compound & space group & system & functional & remark & result \\
\hline
gas-phase dissociation MoO(Me-amd) → MoO + Me-amd & - & Me-amd: N,N'-dimethylacetamidinato & B2GP-PLYP-D3(BJ)//ωB97X-D3(BJ) & not checked against measurements & bond cleavage energy at 0 K 4.84 eV \\
Pca2_1 HfO$_2$ (101) slab in vacuum (8 cation layers) & - & polar axis c, 1×2 cell, with 1 × (OH⁻ added on the positive face and H⁺ added on the negative face) per 73 Å² cell & one-shot HSE06 on r²SCAN+rVV10 orbitals and geometries & not checked against measurements; includes the effect of the field from its faces' net charge & surface excess energy per unit area relative to the parent crystal and gaseous H$_2$O at 0 K, averaged over both sides 1.538 J m-2; total energy referenced to the bulk monoclinic (P21/c) crystal and isolated H$_2$O molecules at T = 0 K 508.5 meV per cation; energy of reaction of the pristine film with H$_2$O, per charge pair formed on its faces (negative if exothermic) -3.574 eV \\
p(2×1)-O/Mo(110) (0.5 ML, threefold hollow) & - & surface O atom (bonded to 3 Mo, and to Zr of the adsorbate; 0.1 Å above the adsorbate-free surface's top heavy atom; one of 2 alike) beside intact adsorbed Zr(NMe2)4, coverage 0.89 per nm² & r²SCAN on r²SCAN+rVV10 geometries & partly dissociated, with a bond stretched by over 18% & O Bader charge (ground state) -1.21 e; final-state partial charge on O from Bader analysis, including the charge of the core hole -0.81 e \\
β-Si$_3$N$_4$ & - & C-on-Si substitution paired with a P-on-Si substitution, charge -3 & r2SCAN & - & Bader charge on a single Si atom at 3.9 Å from the defect centre 3.07 e; Bader charge on a single N atom at 4.0 Å from the defect centre -2.23 e; Bader charge on a single Si atom at 4.8 Å from the defect centre 3.07 e; Bader charge on a single Si atom at 5.0 Å from the defect centre 3.08 e \\
polar dissociation of an isolated Ta(SiH$_3$)Cl$_4$ molecule to TaCl$_4$⁺ and SiH$_3$⁻ by electron impact & - & - & r²SCAN-D4//ωB97X-D3(BJ) & not checked against measurements & thermodynamic threshold (T = 0 K) 7.58 eV \\
gaseous Si2⁺ & - & quartet, cation of: disilicon & ωB97X-D3(BJ) & - & ZPE correction 0.032 eV; harmonic vibrational wavenumber 514 cm-1 \\
tetragonal P42/nmc ZrO$_2$ with Y and Ta substituting 12.5% and 12.5% of the cations, respectively & - & stress-free, one quasi-random Zr24Y4Ta4O64 cell & HSE06 & the same calculation in r2SCAN+rVV10 missed its lab check & mean static dielectric constant at fixed strain 37.7; smallest principal component of the clamped static dielectric tensor 23.4; intermediate principal component of the static permittivity tensor (clamped) 43.5; ε$_{max}$^S (static, largest principal value) 46.3 \\
methanol on clean Pd(111) & - & coverage 0.95 per nm², intact & vdW-DF2 & the same calculation in r2SCAN+rVV10 missed its lab check & E$_{ads}$ (negative for stable adsorption) -0.44 eV \\
CH3NH adsorbed on Al-terminated θ-CuAl2(001) & - & - & RPBE//rev-vdW-DF2 & the same calculation in rev-vdW-DF2 missed its lab check & formation energy E$_f$ with respect to gaseous CH$_4$, NH$_3$ and H$_2$ 0.41 eV \\
alpha-cristobalite SiO$_2$ (101) surface carrying 4.9 × 10¹⁴ single silanols/cm² & - & band of the Si-O stretch of OH bonded to Hf and Si (mixed with the motion of the slab's own bonds; one mode per cell) at the reacting site before the step Hf-O-H* + SiH3(NiPr2) → Hf-O-SiH3* + HNiPr2 (earlier: HfCl4 binds at O-H and loses Cl as HCl, then H2O replaces the grafted group's Cl with OH, releasing HCl (three times)), 1.6 nm² cell & rev-vdW-DF2 & not checked against measurements & infrared band strength per cell for out-of-plane polarisation 25 km/mol \\
Cu2O(100) with 5.6 bridging OH per nm² (a model of copper's native oxide), carrying the product of O-H* + RuO4 → O-RuO3(OH)* & - & reaction RuO3(OH)* + H2 → RuHO3* + H2O, 1.43 nm² cell & r²SCAN+rVV10 & not checked against measurements; a higher saddle may lie on the way; a lower path may exist; a spin crossing wasn't calculated; its electronic state is in doubt; the precursor's own reaction is doubtful & activation barrier relative to the adsorbed state 1.28 eV; transition-state energy relative to the separated reactants 1.18 eV \\
Al$_3$Ta & I4/mmm & random distribution of Ta on the Al sublattice, D022 structure, 6.2 per 100 lattice sites, or 8% of the Al sites, atoms at rest, averaged over directions & LDA + Kubo-Greenwood on PBEsol geometries & not checked against measurements; the true value may be far higher, owing to localization; the host has few or slow carriers, so it may be off severalfold; spin-orbit coupling, which is left out, would probably raise it & residual electrical resistivity 281 μΩ cm; concentration-normalised residual resistivity of the defects 45 μΩ cm per % of sites \\
gas-phase dissociative ionization e⁻ + Hf(NMe2)4 → Hf(NMe2)3 + NMe2⁺ + 2 e⁻ & - & - & r²SCAN-D4//ωB97X-D3(BJ) & not checked against measurements; a ground state's spin is unsure; the ion is taken intact, though it has a lower isomer & thermodynamic threshold (T = 0 K) 12.45 eV \\
NiSi & Pnma & In-on-Ni substitution & PBEsol + defect scattering theory & not checked against measurements; may not be converged with the cell's size & Tr(Δρ$_0$)/(3c) (c → 0) 8.47 μΩ cm per at.% \\
oxygen vacancy in amorphous InGaZnO$_4$ (cooling rate 3 K/ps) & - & 168-atom sample no. 6, Fermi level at the conduction band minimum, against ½O2 & HISS & a learned potential made the glass; not checked against measurements & E$_f$ + E$_m$ (lowest formation energy, long-range migration barrier), q = +2 4.75 eV \\
a-SiBCN containing 8 at.% H (Si$_{28}$B$_{24}$N$_{54}$C$_8$H$_{10}$ cell) & - & one N2 molecule & r²SCAN+rVV10 & not checked against measurements; the glass is a bond-switching model; for the intact gas, which may also react with the glass; in some cells counted from a lower form of the glass, or what the saddle joins is unconfirmed, or the top is approximate, as no saddle converged & 5-cell median of the bottleneck energy on the easiest diffusion path through the glass, relative to the most stable site 1.66 eV; ZPE-corrected E$_a$ for diffusion (energy maximum on the lowest-barrier route through the amorphous solid, relative to the deepest site, median of 5 cells) 1.69 eV \\
α-PbO2-type TiO2 with 1 Zr for Ti in 16 formula units & - & stress-free & PBEsol & the same calculation in r2SCAN+rVV10 missed its lab check; these methods wrongly put other TiO2 phases below rutile; the α-PbO2-type cell's phonons weren't tested & total energy referenced to the rutile polymorph -31.3 meV per formula unit \\
gaseous Ta(NEtMe)2⁺ & - & triplet, rearranged, cation of: bis(ethylmethylamido)tantalum & ωB97X-D3(BJ) & a ground state's spin is unsure & Hirshfeld charge of the tantalum atom 0.58 e; Hirshfeld spin density on Ta 1.80 \\
cyclo-[CH$_2$CHCHCHCHCH] on Si-terminated Mo$_3$Si(110) & - & - & optB88-vdW//rev-vdW-DF2 & the same calculation in rev-vdW-DF2 missed its lab check & ΔE$_{form}$ (ref. CH$_4$(g) and H$_2$(g)) 5.39 eV \\
amorphous Al$_2$O$_3$ with F (rearranged, 3.6 HF adsorbed per nm²) & - & 1.11 nm² cell & r²SCAN+rVV10 & a rebuilt layer, which a real surface needn't reach; one patch of a glass that a learned potential made & change in vacuum level on surface modification, aligned to the potential in the slab interior -0.13 eV \\
hydrolytic scission of the Si–N linkage of Si(NH$_2$)$_3$-NHSiH$_3$, a molecular model of silicon nitride, facilitated by F⁻ in aqueous medium & - & 3 further explicit waters, etchant at 1 mol/L, associative path & ωB97M-V/SMD//B3LYP-D4 & this method missed its lab check; in ωB97M-V/SMD it lies below a neighboring minimum, so is no barrier from that side & free energy of the H-transfer transition state TS3 relative to the isolated reactants at 25 °C 48.6 kJ mol⁻¹; Gibbs free energy of the fourth transition state (Si-N bond cleavage) relative to the separated reactants at 25 °C 44.2 kJ mol⁻¹ \\
amorphous indium gallium zinc oxide with an atomic ratio of In:Ga:Zn = 2:2:1 & - & O atom (bonded to 1 In and 2 Ga at 1.88 to 2.11 Å), defect-free, quenched sample 7 & r2SCAN & such values missed their lab check; a learned potential made the glass & C_Q(¹⁷O) 4.57 MHz; asymmetry parameter η of the electric field gradient tensor 0.20 \\
splitting of chemisorbed SiCl$_2$ into adsorbed SiCl and a chlorine adatom on Si-terminated TaSi$_2$(10-12) & - & - & RPBE//rev-vdW-DF2 & the saddle is mainly another motion than the bond's breaking & forward activation barrier from the adsorbed reactant 0.29 eV; apparent activation barrier, referenced to the gas-phase reactant -1.07 eV \\
Ta in place of Ti at the (011) twin boundary in C54-phase TiSi$_2$ & - & 0.88 solute atoms per nm², with a the shortest axis and c the longest & r2SCAN & not checked against measurements; the solute's site lies off the boundary plane & segregation energy from the same sort of site in bulk TiSi$_2$ (negative if bound) at the most stable site 0.07 eV \\
clean W(110) & - & intact adsorbed acetone, coverage 0.88 per nm² & r²SCAN on r²SCAN+rVV10 geometries & - & work function of the adsorbate-covered surface 4.28 eV \\
gas-phase ion-pair formation e⁻ + InCpMe → InMe⁺ + Cp⁻ + e⁻ & - & - & r²SCAN-D4//ωB97X-D3(BJ) & not checked against measurements & thermodynamic threshold (T = 0 K) 6.85 eV \\
C & Fd-3m & in shear on (111) along [1-10], other stresses relaxed & r2SCAN & - & bond length d of the most stretched C–C pair at a shear strain of 17.5% 1.579 Å; bond length d of the most stretched C–C pair at a shear strain of 21% 1.596 Å; bond length d of the most stretched C–C pair at a shear strain of 24.5% 1.619 Å; bond length d of the most stretched C–C pair at a shear strain of 28% 1.648 Å; bond length d of the most stretched C–C pair at a shear strain of 29% 1.672 Å; bond length d of the most stretched C–C pair at a shear strain of 29.8% 1.688 Å \\
slab model of the monoclinic Hf$_{0.5}$Zr$_{0.5}$O$_2$ (111) surface (P21/c, free-standing, 3 cation layers) & - & Hf and Zr in alternate planes, with 4 H2O taken up on each face per 49 Å² cell & PBEsol on r²SCAN+rVV10 geometries & not checked against measurements & total energy referenced to the bulk monoclinic (P21/c) crystal and isolated H$_2$O molecules at T = 0 K -121.9 meV per cation \\
BN & F-43m & vacancy on B's site, charge -3, no free-carrier scattering, 1e20 defects/cm³ & r²SCAN + T-matrix and Boltzmann transport & this method missed its lab check on dopants that give free carriers; the defect's scattering is probably a little low; a lower structure may have been missed; this charge state may not be the stable one & k$_L$ (T = 300 K, boundary scattering length 20 nm) 53.8 W/m·K; k$_L$ (T = 300 K, boundary scattering length 100 nm) 131 W/m·K; k$_L$ (T = 300 K, boundary scattering length 1000 nm) 265 W/m·K \\
cyclo[C(CH$_3$)CH$_2$CH$_2$CH$_2$CH] adsorbate on PtSi(011) with Si termination (axes b < a < c) & - & - & r²SCAN+rVV10//rev-vdW-DF2 & the same calculation in rev-vdW-DF2 missed its lab check & adsorption energy (negative values indicate binding) -2.10 eV; ΔE$_{form}$ (ref. CH$_4$(g) and H$_2$(g)) 3.84 eV \\
AlMe3 adsorbed on GaN(0001), with three F for every four top Ga atoms & - & coverage 0.95 per nm², reacted: split into AlC2H6 (on F and Ga) and CH3 (on Ga), 1 Al-C bond opened & HSE06-D3//r²SCAN+rVV10 & not checked against measurements; the slab has an unscreened polarization field; counts from the monomer, though the vapour can be largely dimers; other products may be lower & adsorption energy of the reacted state relative to the gas-phase molecule (negative if exothermic) -4.88 eV \\
anatase TiO2 & I41/amd & Ce on Ti's site & HSE06 & - & closest cerium–oxygen distance, charge state +4 2.08 Å; displacement of Ce from the lattice site in charge state +4 0.15 Å; closest cerium–oxygen distance, charge state +3 2.07 Å; displacement of Ce from the lattice site in charge state +3 0.09 Å; closest cerium–oxygen distance, charge state +2 2.09 Å; displacement of Ce from the lattice site in charge state +2 0.10 Å \\